Simulation summary

SrAl2SnO6 (R3) by DFT-PBEsol -> mean electron mass 0.34 electron masses
Cs4As3Cl3 (Cm), (001) biaxial strain, ε = -2% by DFT-r2SCAN -> longest distance from Cl to its first shell of neighbours 3.564 Å
CSiO4 (F-43m) by HSEsol -> calculated smallest direct gap 7.604 eV
Hf6C5 (C2/m), +0.8% biaxial strain in the (001) plane by DFT (LDA) -> density of states within about 0.4 eV of the Fermi level 0.231 states/eV per atom, energy relative to the unstrained cell 2.606 meV/atom, mean in-plane stress, positive in tension 3.836 GPa
V4Ni4Si7 (I4/mmm) by DFT-PBE -> largest spin moment on one atom 0.330 μB
Mg2Zn3S5 (R3m), +3% biaxial strain in the (0001) plane, other dimensions held by DFT-PBEsol -> hole mass (harmonic mean over directions) 0.531 m_e, energy relative to the unstrained cell 16.75 meV/atom, mean in-plane stress, positive in tension 4.252 GPa
Mg2RbAsSe (I-4m2), keeping the RbCd2AsSe lattice by r2SCAN0 -> calculated band gap 2.22 eV
antiperovskite ZnFe3C, (001) biaxial strain, ε = +0.8% by DFT (LDA) -> volume 10.2 Å³ per atom